DFT results

silver zinc gallium telluride (AgZnGaTe3) (Cm) by HSE06 => calculated minimum direct band gap 0.91 eV, calculated band gap including spin-orbit coupling 0.76 eV, volumetric mass density 5.72 g/cm^3, E_hull (compound itself excluded from the hull) 17 meV per atom
wurtzite MgTe (P63mc), (10-10)-oriented surface by r²SCAN (remark: on (10−10), next to Mg and Te) => H2 dissociation barrier relative to the adsorbed molecule at the r2SCAN level 1.84 eV, r2SCAN H2(g) dissociative chemisorption barrier 1.749 eV, E_ads(dissociated H2, adjacent fragments, r2SCAN) 1.53 eV, TS energy for H2 bond scission calculated with the r2SCAN meta-GGA 1.75 eV
gadolinium lutetium molybdenum oxide (Gd3LuMo6O24) (P1) by r²SCAN => modulus of elasticity in shear 27 GPa, elastic modulus (E) 72 GPa
potassium bismuth tungsten oxide (KBiW2O8) (C2/c) by HSE06 => ΔH_f -1.99 eV atom⁻¹
Cd3TeO6 (P21/c) by r2SCAN+rVV10 => net magnetic moment μ 0.00 μB per atom
FeSiB (C2/m), (001)-oriented surface, slab: large by RPBE => H adsorption energy (RPBE) -0.459 eV
MgZr3C2 (P63/mmc) by r²SCAN => ΔH_f -0.72 eV atom⁻¹
lanthanum mercury telluride (La5HgTe4) (I4/m) by r2SCAN+rVV10 => bulk modulus B_0 58 GPa
C54 TiGe2 by LDA => ΔH_f -0.52 eV atom⁻¹
Sr15HgCo8Nb8O48 (I-4) by r2SCAN+U => bulk modulus B_0 188 GPa
strontium copper oxide (SrCu2O2) (I41/amd) by an optimally tuned hybrid (PBE-based, with a spin-orbit correction) => calculated optimally tuned hybrid-functional separation between the lowest direct gap and the fundamental gap 0.00 eV
Hf2CoIn (C2/m) by r2SCAN+rVV10 => volumetric mass density 11.58 g/cm^3, E_hull (compound itself excluded from the hull) 59 meV per atom, energy of cohesion 5.55 eV atom⁻¹, D(E_F) 0.77 per eV per atom
Cu2ZnSnTe2Se2 (C2), neutral Zn vacancy (V_Zn), Zn-rich regime by r²SCAN => formation energy E_f 1.27 eV
cadmium gold gallium selenide (Cd2AuGaSe4) (I-42m) by r2SCAN+rVV10 => volumetric mass density 6.40 g/cm^3, E_hull (compound itself excluded from the hull) 70 meV per atom, energy of cohesion 3.07 eV atom⁻¹
zirconium aluminum carbide (ZrAl4C4) (P-3m1) by GGA-PBEsol => modulus of elasticity in shear 120 GPa, elastic modulus (E) 296 GPa
titanium cadmium nitride (Ti4Cd2N) (Fd-3m), (100)-oriented surface by r²SCAN => surface formation energy 1.30 J m⁻²
defect chalcopyrite ZnAl2Te4 by derived from a search for surface states (r2SCAN) (remark: may differ on a face or cut of like energy) => fraction of the bulk semilocal band gap retained at the surface 70 %
ZnAlON (Pca21) by r2SCAN+rVV10 => ΔH_f -1.73 eV atom⁻¹
AgIn2SbTe2 (Cm) by HSE06 => net magnetic moment μ 0.00 μB per atom
zirconium bismuth telluride (Zr3BiTe) (P21/m), (001)-oriented surface by r2SCAN+rVV10 => surface formation energy 0.88 J m⁻²
TiV2O4 (P-1) by r2SCAN+U => volume per atom 10.7 Å^3/atom
lanthanum manganese rhodium silicide (LaMn16Rh15Si16) (Cm) by r²SCAN => volume per atom 14.4 Å^3/atom
yttrium zirconium nitride (YZr5N4) (C2/m), Fe at infinite dilution by r²SCAN => iron heat of solution 2.40 eV, E_sol(Fe) at the solubility limit 2.58 eV, ΔV_rel(Fe) -5.5 Å^3
barium gallium rhodium fluoride (Ba8GaRh7F40) (P-1) by r²SCAN => volumetric mass density 5.53 g/cm^3, E_hull (compound itself excluded from the hull) 68 meV per atom, energy of cohesion 4.57 eV atom⁻¹